Relaxed structures from a DFT study of these cases, among others:
- the reaction 1/2 F2(g) → F(surface) on initially bare diamond(100), with symmetric dimers (2×1), after adsorbing 2.0 F per nm²
- the reaction F(g) → F(surface) on initially bare diamond(100), with symmetric dimers (2×1), after adsorbing 2.0 F per nm²
- the reaction HF(g) → F(surface) + 1/2 H2(g) on initially bare diamond(100), with symmetric dimers (2×1), after adsorbing 2.0 F per nm²
- the removal of one surface atom as CF(g) on initially bare diamond(100), with symmetric dimers (2×1), after adsorbing 2.0 F per nm²
- the removal of one surface atom as CF2(g) on initially bare diamond(100), with symmetric dimers (2×1), after adsorbing 2.0 F per nm²
- the removal of one surface atom as C(g) on bare diamond(100), with symmetric dimers (2×1)
- the reaction 1/2 F2(g) → F(surface) on initially bare diamond(100), with symmetric dimers (2×1), after adsorbing 4.0 F per nm²
- the reaction F(g) → F(surface) on initially bare diamond(100), with symmetric dimers (2×1), after adsorbing 4.0 F per nm²

They can include metastable forms and reference structures, such as a clean host or a free molecule. Learned potentials proposed many of the starting structures, and made any amorphous part.

The surface at one coverage (C128F24H16), relaxed in r2SCAN+rVV10 with the first 64 atoms held:
168
Lattice="10.0616 0 0 0 10.0616 0 0 0 27" pbc="T T F"
H 0.001 0.067 2
H 2.516 0.067 2
H 5.032 0.066 2
H 7.547 0.067 2
H 0.001 2.549 2.038
H 2.516 2.549 2.038
H 5.032 2.549 2.038
H 7.547 2.549 2.038
H 0 5.096 2.001
H 2.516 5.096 2.001
H 5.031 5.096 2.001
H 7.546 5.096 2.001
H 0 7.579 2.038
H 2.516 7.579 2.038
H 5.031 7.579 2.038
H 7.546 7.579 2.038
C 0.001 0.481 3.013
C 2.516 0.481 3.013
C 5.032 0.481 3.013
C 7.547 0.481 3.013
C 0.001 2.103 3.038
C 2.516 2.103 3.038
C 5.032 2.103 3.038
C 7.547 2.103 3.038
C 0.001 5.511 3.013
C 2.516 5.511 3.014
C 5.031 5.511 3.014
C 7.547 5.511 3.014
C 0 7.133 3.038
C 2.516 7.133 3.038
C 5.031 7.133 3.038
C 7.547 7.133 3.038
C 1.258 0.115 3.818
C 3.774 0.115 3.818
C 6.289 0.115 3.818
C 8.805 0.115 3.818
C 1.258 5.146 3.818
C 3.774 5.146 3.818
C 6.289 5.146 3.818
C 8.804 5.146 3.818
C 1.258 2.451 3.853
C 3.774 2.451 3.853
C 6.289 2.451 3.853
C 8.805 2.451 3.853
C 1.258 7.481 3.852
C 3.774 7.481 3.853
C 6.289 7.481 3.853
C 8.804 7.481 3.853
C 1.258 3.819 4.641
C 3.774 3.819 4.641
C 6.289 3.819 4.641
C 8.804 3.819 4.641
C 1.258 8.85 4.641
C 3.774 8.85 4.641
C 6.289 8.85 4.641
C 8.804 8.85 4.641
C 1.258 1.255 4.829
C 3.774 1.255 4.829
C 6.289 1.255 4.829
C 8.805 1.255 4.829
C 1.258 6.286 4.829
C 3.774 6.286 4.83
C 6.289 6.286 4.83
C 8.804 6.286 4.83
C 0.002 3.801 5.54
C 5.033 3.801 5.54
C -0.001 1.278 5.648
C 5.03 1.278 5.648
C 2.514 3.817 5.571
C 7.545 3.817 5.571
C 0.001 8.848 5.55
C 2.514 8.832 5.613
C 5.032 8.848 5.551
C 7.545 8.832 5.613
C 2.516 1.256 5.682
C 7.547 1.256 5.682
C 0.003 6.286 5.668
C 2.515 6.305 5.726
C 5.034 6.286 5.668
C 7.545 6.305 5.726
C 0.001 2.557 6.446
C 5.032 2.557 6.446
C 5.029 0.056 6.497
C 10.059 0.056 6.497
C 2.516 2.556 6.458
C 7.546 2.556 6.458
C 0.005 4.987 6.506
C 5.036 4.987 6.506
C 0.004 7.585 6.452
C 5.034 7.585 6.452
C 2.515 5.054 6.594
C 7.545 5.054 6.594
C 2.514 7.582 6.605
C 7.545 7.582 6.605
C 2.515 10.052 6.584
C 7.545 10.052 6.584
C 1.255 2.556 7.308
C 3.777 2.555 7.306
C 6.286 2.556 7.308
C 8.808 2.555 7.306
C 1.214 0.036 7.441
C 6.245 0.036 7.441
C 1.181 7.589 7.443
C 3.85 7.585 7.43
C 6.212 7.589 7.444
C 8.881 7.585 7.43
C 3.812 0.03 7.451
C 8.843 0.03 7.451
C 1.218 5.011 7.475
C 3.817 5.008 7.45
C 6.248 5.011 7.475
C 8.848 5.008 7.45
C 4.189 6.294 8.219
C 9.22 6.294 8.219
C 0.822 8.859 8.246
C 5.852 8.859 8.246
C 1.249 1.356 8.269
C 3.781 1.355 8.271
C 6.28 1.356 8.269
C 8.812 1.355 8.271
C 1.251 3.707 8.311
C 3.783 3.708 8.306
C 6.282 3.707 8.311
C 8.814 3.708 8.306
C 0.819 6.305 8.288
C 5.85 6.305 8.288
C 4.218 8.844 8.255
C 9.249 8.844 8.255
C 0 1.706 9.092
C 2.516 1.696 9.08
C 5.031 1.706 9.092
C 7.547 1.696 9.08
C 2.518 3.339 9.107
C 5.03 3.326 9.121
C 7.549 3.339 9.107
C 10.06 3.326 9.121
F 3.668 6.27 9.464
F 8.699 6.27 9.464
F 8.811 8.85 9.532
F 1.286 8.923 9.512
F 3.78 8.85 9.532
F 6.316 8.923 9.512
C 1.151 6.329 9.685
C 6.182 6.329 9.685
F 0 1.193 10.338
F 2.517 1.2 10.331
F 5.031 1.193 10.338
F 7.548 1.2 10.331
F 2.525 3.776 10.381
F 5.017 3.768 10.394
F 7.555 3.776 10.381
F 10.048 3.768 10.394
C 1.236 6.339 10.881
C 6.266 6.34 10.881
F 3.115 8.116 12.091
F 8.145 8.116 12.093
C 1.481 6.418 12.31
C 6.51 6.419 12.31
F 1.062 8.746 12.411
F 6.092 8.747 12.409
F 2.429 5.526 12.684
F 7.458 5.527 12.685
C 1.977 7.829 12.729
C 7.006 7.83 12.729
F 0.354 6.154 13.013
F 5.383 6.154 13.013
F 2.193 7.863 14.038
F 7.221 7.865 14.038
